First-principles data

[r2SCAN meta-GGA] Li2RuTeO6 (No. 34): electron band mass = 4.30 m₀
[r2SCAN meta-GGA] LiSc3Pu3S8 (No. 166): electron band mass = 3.30 m₀
[r2SCAN+rVV10] TlV3O6(SeO3)2 (P63): electron band mass = 11.00 m₀
[r2SCAN meta-GGA] Rb3(B12H12)Br (No. 166): electron band mass = 0.44 m₀
[r2SCAN+rVV10] Sr3As2 (strontium arsenide) (No. 122): electron band mass = 0.23 m₀
[r2SCAN meta-GGA] Na2PdRh2Se6 (No. 12): electron band mass = 0.52 m₀
[r2SCAN meta-GGA] ZnTiNb2O8 (P2): electron band mass = 3.50 m₀
[r2SCAN meta-GGA] ZnOs2O6 (No. 136): electron band mass = 1.40 m₀